{"compound": "Ca5MnO6", "space_group": "C2/m", "method": "r2SCAN+U shifted to the HSE06 gap", "direct-transition absorption onset at α = 1 × 10⁴ cm⁻¹ [eV]": 5.43, "calculated excess of the optical onset over the energy gap [eV]": 0.98, "direct-transition absorption onset at α = 10 × 10⁴ cm⁻¹ [eV]": 5.88, "589 nm absorption coefficient due to k-conserving transitions [per μm]": 0.00, "ideal solar conversion efficiency of a 0.5 micron thick PV cell without phonon-assisted absorption [%]": 0.0}
{"compound": "K2PbF4", "space_group": "Pbam", "method": "r2SCAN shifted to the HSE06 gap", "direct-transition absorption onset at α = 1 × 10⁴ cm⁻¹ [eV]": 5.77, "calculated excess of the optical onset over the energy gap [eV]": 0.68, "direct-transition absorption onset at α = 10 × 10⁴ cm⁻¹ [eV]": 5.87, "589 nm absorption coefficient due to k-conserving transitions [per μm]": 0.00, "ideal solar conversion efficiency of a 0.5 micron thick PV cell without phonon-assisted absorption [%]": 0.0}
{"compound": "RbMg2In2Cl7", "space_group": "C2/m", "method": "r2SCAN+rVV10 shifted to the HSE06 gap", "direct-transition absorption onset at α = 1 × 10⁴ cm⁻¹ [eV]": 4.32, "calculated excess of the optical onset over the energy gap [eV]": 0.08, "direct-transition absorption onset at α = 10 × 10⁴ cm⁻¹ [eV]": 4.38, "589 nm absorption coefficient due to k-conserving transitions [per μm]": 0.00, "ideal solar conversion efficiency of a 0.5 micron thick PV cell without phonon-assisted absorption [%]": 0.0}
{"compound": "NaTlCa2O4", "space_group": "Imma", "method": "r2SCAN shifted to the HSE06 gap", "direct-transition absorption onset at α = 1 × 10⁴ cm⁻¹ [eV]": 3.01, "calculated excess of the optical onset over the energy gap [eV]": 0.42, "direct-transition absorption onset at α = 10 × 10⁴ cm⁻¹ [eV]": 3.67, "589 nm absorption coefficient due to k-conserving transitions [per μm]": 0.00, "ideal solar conversion efficiency of a 0.5 micron thick PV cell without phonon-assisted absorption [%]": 3.7}